fluorine at the coincidence-lattice interface between the (001) faces of Cu and TiN, one impurity atom per 0.83 nm², near-coincidence match of 13:9 surface cells, in-plane rotation 33.7°, misfit accommodated by straining TiN 1.5% and 1.5% by r2SCAN meta-GGA (remark: not checked against measurements; an idealized interface, with no sites tried inside the TiN) → free-surface segregation energy, solute on the TiN fracture surface, referenced to a substitutional site in bulk copper (negative if bound) -3.86 eV
Pd-doped Σ7 (321)[-111] symmetric tilt grain boundary in fcc Cu, one solute per 0.96 nm² of boundary area by r2SCAN meta-GGA (remark: not checked against measurements) → solute energy at the most stable free-surface site on either side of the fracture, relative to substitutional solution in bulk Cu (negative = segregates) -0.14 eV